Calculated properties

compound; symmetry; system; functional; remark; result
reaction Rh(cod)(Cp)* → Rh(cyclo[CCHCHCHCH])(cod)* + H* on Rh(100); -; cod: 1,5-cyclooctadiene; harmonic transition-state theory on rev-vdW-DF2; "this method missed its lab check on barriers; an adsorbate's ring lies on the surface, and has nearly left its metal"; log10 of the reverse rate coefficient in s⁻¹ per surface site at 300 °C, for unit coverages of the reacting species -13.7
the reactant complex of the gas-phase oxidative addition IrH(PF3)3 + NH3 → IrH2(NH2)(PF3)3; -; singlet; ωB97X-D3(BJ); -; "entropy difference ΔS vs. free reactants (298 K, 1 bar) -167.5 J/(mol K); sum of Hirshfeld charges on the atoms of the first reactant -0.28 e"
amorphous SrTiO3; -; reaction Ti-O + H2 → Ti-H + H-O of one molecule with one Ti-O bond, at the bond with the lowest transition state found; rev-vdW-DF2 on r2SCAN+rVV10 geometries; "barely checked against measurements; a learned potential made the glass; probably about 0.2 eV too low, to judge by coupled cluster on molecules; the search is unsure in glasses with a metal; reducing the cations instead may be far more favourable; the attacked bond doesn't fully break; includes the molecule's move from another atom, where it may react more easily"; activation energy relative to the molecule's lowest-energy state next to the bond 0.47 eV
fluorinated wurtzite ZnO(10-10) (F coverage 11.9 nm⁻²); -; "surface Zn atom (bonded to O and 2 F, and to O of the adsorbate; 0.9 Å below the adsorbate-free surface's top heavy atom) beside intact adsorbed MeOH, coverage 0.75 per nm²"; r2SCAN on r2SCAN+rVV10 geometries; the surface is metastable, as it has a lower form; "initial-state Bader charge of Zn (no core hole) 1.41 e; q_Bader(Zn) with the core hole (hole charge included) 2.02 e"
a 5-atom Mn cluster on β-Si3N4(10-10) with 4.5 NH2 and 4.5 NH per nm²; -; unreacted with the surface; rev-vdW-DF2; "the same calculation in r2SCAN+rVV10 missed its lab check; the flat form isn't level"; ΔE(upright or heaped − flat-lying) -0.96 eV
parallel bilayer of MoGe2N4 in AbBcBbA AbBcBbA stacking; -; sites lettered from the bottom, anions in capitals; DFT-LDA; not checked against measurements; "energy relative to AbBcBbA BcCaCcB stacking 53.79 meV per unit cell; interlayer separation measured between the facing planes of atoms 3.570 angstrom"
gas-phase protolysis MoH(CH3O)Cp2 + CH3OH → Mo(CH3O)2Cp2 + H2; -; -; ωB97X-D3(BJ); -; "ΔSr(T = 298 K, P = 1 bar) -54.8 J/(mol K); zero-point vibrational energy contribution to the heat of reaction -18.6 kJ mol⁻¹"
HfSiO4; I41/amd; Co on Hf's site, charge 0, spin 5/2, about Cs symmetry, nucleus: O with 1 Si at 1.66 Å and 1 Hf at 2.15 Å, 2.78 Å from the atom with the most spin; DD-PBE0 on HSE06 geometries; -; "¹⁷O isotropic hyperfine coupling constant -10.0 MHz; ¹⁷O dipolar hyperfine coupling T (A∥ = a_iso + 2T) -24.0 MHz; ¹⁷O NQCC -13.2 MHz; Voronoi atomic spin population ρ 0.755 electrons"
Si0.5Ge0.5(100)-(2×1), with one H on each dimer atom; -; "In atom (in C2H6In; bonded to 2 C, and to Si of the surface) of the adsorbed product of the step Si-H* + InMe3 → Si-InMe2* + CH4, coverage 0.82 per nm²"; r2SCAN on r2SCAN+rVV10 geometries; "one random arrangement of the alloy; the product may have lower forms"; "initial-state Bader charge of In (no core hole) 0.97 e; q_Bader(In) with the core hole (hole charge included) 1.14 e; change in adsorbate Bader electron population from the ground state to the core-hole state (overestimates electron transfer) 0.55"
metathesis reaction CuI + BCl3 → CuCl + BCl2I in the gas phase; -; -; r2SCAN-D4//ωB97X-D3(BJ); not checked against measurements; reaction enthalpy ΔHr (298 K) 70.1 kJ mol⁻¹
H-passivated Si(111); -; neutral S atom on Si's site, 1.15 nm² cell; rev-vdW-DF2//r2SCAN+rVV10; "r2SCAN+rVV10 missed its lab check; the dopant has lost some of that site's bonds"; "segregation energy from layer 8 to the surface layer, negative if favorable -0.20 eV; ΔE_seg from layer 8 to layer 4 (negative values favour segregation) 0.02 eV"
monoclinic ZrO2; P21/c; Ti on Zr's site next to Y on Zr's site, charge 0, spin 1/2, about C1 symmetry, nucleus: O with 1 Ti at 1.86 Å, 1 Zr at 2.14 Å and 1 Y at 2.47 Å, 2.33 Å from the atom with the most spin; HSE; a lower, rearranged state exists; "¹⁷O isotropic hyperfine coupling constant -30.9 MHz; ¹⁷O dipolar hyperfine coupling T (A∥ = a_iso + 2T) -34.3 MHz; ¹⁷O NQCC -3.25 MHz; quadrupole asymmetry parameter 0.88; Voronoi atomic spin population ρ 0.210 electrons; atomic s spin population ρs (PAW sphere) 0.005 electrons"
a-In-Ga-O (cation ratio In:Ga = 1:1); -; "In atom (bonded to 5 O; 3.86 Å from the defect) at interstitial H (charge -1; as H on metal; nearest metals Ga at 1.7 Å, In at 1.8 Å, Ga at 2.7 Å, In at 3.1 Å and Ga at 3.3 Å)"; LAK on r2SCAN geometries; "such values missed their lab check, which had only other elements; a learned potential made the glass; usually not the lowest form at this charge; includes a lasting rearrangement of the glass"; indium-115 quadrupolar coupling C_Q 323 MHz
2H-MoSe2; -; Li_i center; DD-RSH-CAM; "a lower state may be missing; this method missed its lab check"; "highest stable charge q 1 e; lowest thermodynamically stable charge state 0.00 e"
dissociation of adsorbed HCHO into adsorbed CH2 and O on the Ru(0001) surface precovered with 1.9 MeCp ligands per nm²; -; 1.59 nm² cell; r2SCAN+rVV10//rev-vdW-DF2; "the same calculation in rev-vdW-DF2 missed its lab check on clean surfaces' barriers; the clean surface's cell may differ in width"; ETS(covered) − ETS(clean), both relative to the gas phase -0.03 eV
adsorbed tantalum cluster of 4 atoms on clean GaN(10-10); -; lowest form found, unreacted with the surface; HSE06+D3(BJ)//r2SCAN+rVV10; "the same calculation in r2SCAN+rVV10 missed its lab check; the intact adatom is only metastable; rests on an intact structure that is metastable against reacting with the surface; the flat form isn't level"; binding energy per atom relative to isolated adatoms (positive = bound) 0.47 eV